Calculated properties

PBE predicts that C2Si3 (space group No. 160) has a density ρ of 3.042 g cm⁻³, an average nearest-neighbor distance ⟨dNN⟩ of 1.938 Å, a lattice constant a of 3.149 Å, a length of lattice vector c of 41.29 Å and a C-site bond length averaged over the 4 nearest neighbours of 1.913 Å. r2SCAN gives AgCu (space group No. 123) (+3% [001] uniaxial strain) a density ρ of 9.783 g cm⁻³, an average nearest-neighbor distance ⟨dNN⟩ of 2.739 Å, a shortest Ag–neighbor distance in the first coordination shell of 2.739 Å, a distance from silver to the furthest atom in its first coordination sphere of 2.743 Å and an average Poisson strain of -1.118 %. When unstrained AgCu (amorphous) is measured, the density is 9.75 g/cm³ (metallic glass).